Task: estimate the r2SCAN result for intermetallic Mg13Ir3 (space group R-3c, no. 167).
Answer: unscreened free-carrier plasma energy ħω_p 3.13 eV, energy of the lowest plasmon mode 13.02 eV, negative of the ratio of the real to the imaginary part of the permittivity at 633 nm 0.08, solar absorptivity of the opaque material 36 %, light transmittance τ_v of a 10 nm layer 29 % and spectral width of the indefinite-permittivity range 0.00 eV

Q: What does r2SCAN give for V2RhPd8 (space group C2/m)?
A: The bulk resistivity times mean free path along the axis where the product is largest is 19.9 ×10⁻¹⁶ Ω m² and the transport spin polarization P_t is -16 %.

Q: What does r2SCAN give for barium copper gallium sulfide (BaCu2GaS4) (space group I-42m, no. 121)?
A: The formation enthalpy is -0.98 eV per atom.

Q: What does r2SCAN give for YZr2Ru3 (space group P4/mmm)?
A: The Bader volume averaged over Y sites is 14.2 Å³, the Bader volume averaged over Zr sites is 13.1 Å³ and the Bader volume averaged over Ru sites is 22.7 Å³.

Task: estimate the r2SCAN+U shifted to the HSE06 gap result for barium strontium cobalt fluoride (BaSrCoF6) (space group P-31c, no. 163).
Answer: long-wavelength refractive index 1.45, electronic dielectric constant 2.11, index of refraction at 589 nm 1.46, double refraction at long wavelengths 0.016, birefringence (λ = 589 nm) 0.016 and Abbe coefficient 83

Q: What does HSE06 give for CaSn2F6 (space group P-1)?
A: The calculated lowest direct bandgap is 4.37 eV, the calculated band gap with SOC is 4.28 eV and the calculated SOC-corrected minimum direct gap is 4.36 eV.

Q: What does r2SCAN give for intermetallic Ti2Co2Zn (space group P4/mbm, no. 127)?
A: The Re ε_r at 633 nm wavelength is 3.8 and the ε_2 at 633 nm is 27.

Task: estimate the r2SCAN result for Sc2RhPtGa4 (space group Amm2).
Answer: volume-normalised absorption cross-section of a small spherical particle in water over 400–700 nm 17 μm²/μm³ and volume-normalised absorption cross-section of a small spherical particle in water over 700–1350 nm 6.0 μm²/μm³

Task: estimate the r2SCAN+U result for palladium chromium fluoride (PdCrF6) (space group P-1, no. 2).
Answer: shear modulus 33.0 GPa, elastic modulus 81.2 GPa, Poisson's ratio ν 0.23, theoretical density 4.72 g/cm^3, bulk modulus 47.0 GPa and universal anisotropy index A^U 3.0

Q: What does r2SCAN give for Ca2Mn2As2N (space group I4/mmm, no. 139) (remark: metallic, and in good metals electrons carry most of the heat)?
A: The Pugh's ratio B/G is 1.60, the longitudinal acoustic velocity is 5.47 km s⁻¹, the transverse sound velocity is 3.19 km s⁻¹, the mean sound velocity v_m is 3.54 km s⁻¹, the Debye characteristic temperature is 401 K and the minimum lattice thermal conductivity is 0.95 W/(m·K).

Q: What does r2SCAN give for intermetallic La8AuSn2 (space group C2/m, no. 12)?
A: The stiffness coefficient c44 is 22.3 GPa, the stiffness coefficient c55 is 9.6 GPa, the stiffness coefficient c66 is 18.9 GPa, the stiffness coefficient c15 is -5.0 GPa, the stiffness coefficient c25 is 3.1 GPa and the stiffness coefficient c35 is -4.2 GPa.

Q: What does r2SCAN give for NiRuPt14 (space group Amm2)?
A: The density of states at the Fermi level with spin-orbit coupling is 1.31 per eV per atom and the cohesive energy per atom with spin-orbit coupling (SOC) is 5.15 eV per atom.